Calculated properties

## the aqueous cleavage of the Si-O bond of Si(OSiH3)2(OH)-OH (a cluster model of SiO2) by water, 3 further explicit waters, in pure water, associative path
PBE0-D3(BJ)/SMD//B3LYP-D4 results
remark: this method missed its lab check; the change with temperature is unreliable
base-10 logarithm of the per-bond Eyring rate (s⁻¹) in neat water at 80 °C: -1.5
base-10 logarithm of the per-bond Eyring rate (s⁻¹) in neat water at 160 °C: -0.7

## H2O2-mediated Ta–O bond scission in the Ta2O5 model cluster TaO(OH)2-OTaO(OH)2 in water without cleavage of the etchant's O–O bond, 3 further explicit waters, etchant at 1 mol/L, a path on which the metal first binds the new group
LC-ωPBE-D3(BJ)/SMD//B3LYP-D4 results
remark: this method missed its lab check; the change with temperature is unreliable; the metal has fewer neighbors than in many solids, so may react far more easily than its film; the metal may hold too few waters; ωB97M-V's barriers on metals are below measured ones; forms with a further bridge, which can be much lower, were left out
log10 of the pseudo-first-order Eyring rate constant per bond in s⁻¹ at 80 °C and 1 mol/L etchant: 2.0

## the aqueous cleavage of the Si-N bond of Si(OH)3-NHSi(OH)3 (a cluster model of silicon nitride) by HO2⁻ (keeping its O-O bond), 3 further explicit waters, etchant at 1 mol/L, associative path
ωB97M-V/C-PCM//B3LYP-D4 results
remark: this method missed its lab check; the change with temperature is unreliable; ωB97M-V's Si-N barriers are far below those from measured etch rates
log10 of the pseudo-first-order Eyring rate constant per bond in s⁻¹ at 80 °C and 1 mol/L etchant: 4.9

## cleavage of the Zn–O bond of the Zn(OH)(H2O)2–OZn(OH)(H2O)2 cluster by HBr in aqueous solution (model of In, Ga, Zn or Sn oxide, e.g. IGZO or ITO), 3 further explicit waters, etchant at 1 mol/L, its parts already together, a path on which the metal first binds the new group
ωB97M-V/C-PCM//B3LYP-D4 results
remark: this method missed its lab check; the change with temperature is unreliable; the metal has fewer neighbors than in many solids, so may react far more easily than its film; the metal may hold too few waters; ωB97M-V's barriers on metals are below measured ones; forms with a further bridge, which can be much lower, were left out
base-10 logarithm of the per-bond Eyring rate in s⁻¹ at 80 °C and a pre-associated etchant concentration of 1 mol L⁻¹: 6.5

## aqueous cleavage of the Si-O bond of Si(OH)3-OB(OH)2 (a cluster model of borosilicate glass) by HF with HCl, 3 further explicit waters, etchant at 1 mol/L, its parts already together, associative path
ωB97M-V/C-PCM//B3LYP-D4 results
remark: this method missed its lab check; the change with temperature is unreliable
base-10 logarithm of the per-bond Eyring rate in s⁻¹ at 80 °C and a pre-associated etchant concentration of 1 mol L⁻¹: 2.6

## HF2⁻ cleavage of Si-C in Si(OH)3-C6H5(aq), a cluster model of a low-κ film as made or after plasma, 3 further explicit waters, etchant at 1 mol/L, associative path
ωB97M-V/C-PCM//B3LYP-D4 results
remark: this method missed its lab check; the change with temperature is unreliable
log10 of the pseudo-first-order Eyring rate constant per bond in s⁻¹ at 80 °C and 1 mol/L etchant: -7.5

## the aqueous cleavage of the Si-O bond of SiF3-OTi(OH)3 (a cluster model of a silicate of Ti) by HF2⁻, 3 further explicit waters, etchant at 1 mol/L, associative path
PBE0-D3(BJ)/SMD//B3LYP-D4 results
remark: this method missed its lab check; the change with temperature is unreliable; the metal has fewer neighbors than in many solids, so may react far more easily than its film; the metal may hold too few waters; forms with a further bridge, which can be much lower, were left out
log10 of the pseudo-first-order Eyring rate constant per bond in s⁻¹ at 80 °C and 1 mol/L etchant: 5.6

## the aqueous cleavage of the Ti-O bond of Ti(OSiH3)2(OH)-OSiH3 (a cluster model of a silicate of Ti) by F⁻, 3 further explicit waters, etchant at 1 mol/L, a path on which the metal first binds the new group
LC-ωPBE-D3(BJ)/SMD//B3LYP-D4 results
remark: this method missed its lab check; the change with temperature is unreliable; the metal has fewer neighbors than in many solids, so may react far more easily than its film; the metal may hold too few waters; ωB97M-V's barriers on metals are below measured ones; forms with a further bridge, which can be much lower, were left out
log10 of the pseudo-first-order Eyring rate constant per bond in s⁻¹ at 80 °C and 1 mol/L etchant: 5.9

## HF attack on a Ge(SiH3)(OH)2-SiH3 cluster representing SiGe with Ge–Si bond rupture in aqueous medium, 6 further explicit waters, etchant at 1 mol/L, associative path
r²SCAN-D4/SMD//B3LYP-D4 results
remark: this method missed its lab check; the change with temperature is unreliable; ωB97M-V's barriers for Ge and SiGe are far above those from measured etch rates
log10 of the pseudo-first-order Eyring rate constant per bond in s⁻¹ at 80 °C and 1 mol/L etchant: -9.1

## aqueous Sc-N scission with HF2⁻ as the etching species (Sc(OH)2(H2O)-NHSc(OH)2(H2O) cluster for ScN), 3 further explicit waters, etchant at 1 mol/L, a path on which the metal first binds the new group
LC-ωPBE-D3(BJ)/SMD//B3LYP-D4 results
remark: this method missed its lab check; the change with temperature is unreliable; the metal has fewer neighbors than in many solids, so may react far more easily than its film; the metal may hold too few waters; ωB97M-V's barriers on metals are below measured ones; forms with a further bridge, which can be much lower, were left out
log10 of the pseudo-first-order Eyring rate constant per bond in s⁻¹ at 80 °C and 1 mol/L etchant: 6.0

## Si etch reaction in which HF2⁻(aq) accompanied by NH4⁺(aq) cleaves the Si-Si bond of the model cluster Si(SiH3)2F-SiH3, 3 further explicit waters, etchant at 1 mol/L, its parts already together, associative path
PBE0-D3(BJ)/SMD//B3LYP-D4 results
remark: this method missed its lab check; the change with temperature is unreliable
base-10 logarithm of the per-bond Eyring rate in s⁻¹ at 80 °C and a pre-associated etchant concentration of 1 mol L⁻¹: -2.6

## cleavage of the Si–O bond in the Hf silicate model cluster Si(OH)3-OHf(OH)3 by aqueous H3PO4, 3 further explicit waters, etchant at 1 mol/L, associative path
LC-ωPBE-D3(BJ)/SMD//B3LYP-D4 results
remark: this method missed its lab check; the change with temperature is unreliable; the metal has fewer neighbors than in many solids, so may react far more easily than its film; the metal may hold too few waters; forms with a further bridge, which can be much lower, were left out
log10 of the pseudo-first-order Eyring rate constant per bond in s⁻¹ at 80 °C and 1 mol/L etchant: 1.6
log10 of the pseudo-first-order Eyring rate constant per bond in s⁻¹ at 160 °C and 1 mol/L etchant: 3.6

## aqueous cleavage of the Si-H bond of Si-H at a corner of a ten-atom cage cut from silicon and capped with H, as on a (111) face (a cluster model of silicon) by OH⁻ with N(CH3)4⁺, 3 further explicit waters, etchant at 1 mol/L, its parts already together, associative path
LC-ωPBE-D3(BJ)/SMD//B3LYP-D4 results
remark: this method missed its lab check; the change with temperature is unreliable
base-10 logarithm of the per-bond Eyring rate in s⁻¹ at 80 °C and a pre-associated etchant concentration of 1 mol L⁻¹: -0.1

## Ge-Si bond oxidation by H2O2 + NH3 in water (SiGe, cluster model GeH(SiH3)(OH)-SiH3), 3 further explicit waters, etchant at 1 mol/L, its parts already together, multistep oxidation
PBE0-D3(BJ)/SMD//B3LYP-D4 results
remark: this method missed its lab check; the change with temperature is unreliable; ωB97M-V's barriers for Ge and SiGe are far above those from measured etch rates
base-10 logarithm of the per-bond Eyring rate in s⁻¹ at 80 °C and a pre-associated etchant concentration of 1 mol L⁻¹: 2.5

## the aqueous cleavage of the Si-N bond of Si(NH2)2(OH)-NHSiH3 (a cluster model of silicon nitride) by HF2⁻, 2 further explicit waters, etchant at 1 mol/L, associative path
LC-ωPBE-D3(BJ)/SMD//B3LYP-D4 results
remark: this method missed its lab check; the change with temperature is unreliable; probably overstates the barrier, as another protonated group would leave first; ωB97M-V's Si-N barriers are far below those from measured etch rates
log10 of the pseudo-first-order Eyring rate constant per bond in s⁻¹ at 80 °C and 1 mol/L etchant: 1.4

## the aqueous cleavage of the Si-O bond of SiF3-OSiH3 (a cluster model of SiO2) by F⁻ with NH4⁺, 3 further explicit waters, etchant at 1 mol/L, its parts already together, associative path
r²SCAN-D4/SMD//B3LYP-D4 results
remark: this method missed its lab check; the change with temperature is unreliable
base-10 logarithm of the per-bond Eyring rate in s⁻¹ at 80 °C and a pre-associated etchant concentration of 1 mol L⁻¹: 8.3

## the aqueous cleavage of the Ge-Ge bond of Ge(OGeH3)2(GeH3)-GeH3 (a cluster model of germanium under its native oxide) by HF2⁻, 3 further explicit waters, etchant at 1 mol/L, direct path with no adduct
PBE0-D3(BJ)/SMD//B3LYP-D4 results
remark: this method missed its lab check; the change with temperature is unreliable; ωB97M-V's barriers for Ge and SiGe are far above those from measured etch rates
log10 of the pseudo-first-order Eyring rate constant per bond in s⁻¹ at 80 °C and 1 mol/L etchant: -7.3

## solution-phase Si-Si bond oxidation of SiH2(SiH3)-SiH3 (Si cluster model, oxidizer: H2O2, solvent: water), no further explicit waters, etchant at 1 mol/L, one-step oxidation
PBE0-D3(BJ)/SMD//B3LYP-D4 results
remark: this method missed its lab check; the change with temperature is unreliable; another saddle is lower in this method
log10 of the pseudo-first-order Eyring rate constant per bond in s⁻¹ at 80 °C and 1 mol/L etchant: -12.4

## the aqueous cleavage of the Si-O bond of Si(OH)3-OH by H3PO4, 2 further explicit waters, etchant at 1 mol/L, associative path
ωB97M-V/C-PCM//B3LYP-D4 results
remark: this method missed its lab check; the change with temperature is unreliable
log10 of the pseudo-first-order Eyring rate constant per bond in s⁻¹ at 80 °C and 1 mol/L etchant: 3.7
log10 of the pseudo-first-order Eyring rate constant per bond in s⁻¹ at 160 °C and 1 mol/L etchant: 3.5

## acid hydrolysis of the Si–N bond in the silicon nitride cluster model Si(NH2)2(OH)-NHSiH3 by H3O⁺ in aqueous solution, 1 further explicit water, etchant at 1 mol/L, associative path
PBE0-D3(BJ)/SMD//B3LYP-D4 results
remark: this method missed its lab check; the change with temperature is unreliable; probably overstates the barrier, as another protonated group would leave first; with so few waters the barrier may be far off; ωB97M-V's Si-N barriers are far below those from measured etch rates
log10 of the pseudo-first-order Eyring rate constant per bond in s⁻¹ at 80 °C and 1 mol/L etchant: -0.3
log10 of the pseudo-first-order Eyring rate constant per bond in s⁻¹ at 160 °C and 1 mol/L etchant: 1.8